First-principles data

[r²SCAN] InBr (space group #63), neutral Br vacancy defect (Vac_{Br}), 24-atom host supercell, Br-rich regime (remark: doubtful: it includes the strain energy of another functional's geometry): formation energy = 2.89 eV
[optB88-vdW] Sc5Bi4Te (space group I4/m), neutral Bi vacancy, 30-atom cell, from the pure elements (remark: doubtful: it includes the strain energy of another functional's geometry): formation energy = 3.16 eV
[MACE-MPA-0 (machine-learned potential)] GaAlNP (space group Cm), neutral Ga vacancy (next to 2 N), 36-atom cell, from the pure elements: formation energy = 1.92 eV
[PBEsol] SnSiO3 (space group #148), neutral interstitial O (O_{i}), 30-atom simulation cell, with respect to the elemental phases: formation energy = -0.88 eV
[r²SCAN+D4] GaAl2BAs4 (space group #25), neutral B vacancy defect (Vac_{B}), 64-atom simulation cell, with respect to the elemental phases (remark: doubtful: it includes the strain energy of another functional's geometry): formation energy = 1.88 eV
[r²SCAN] Sr2CdTeO6 (space group #12), neutral O vacancy defect (Vac_{O}) (3-fold site), 30-atom simulation cell, with respect to the elemental phases: formation energy = 3.50 eV
[PBEsol] NpSi2 (space group #15), neutral interstitial Si (Si_{i}), 24-atom host supercell, Si-rich regime: formation energy = 2.38 eV
[LDA] Nb3WAl2C2 (space group #156), neutral N interstitial (N_{i}), 32-atom simulation cell, with respect to the elemental phases (remark: doubtful: it includes the strain energy of another functional's geometry): formation energy = -1.96 eV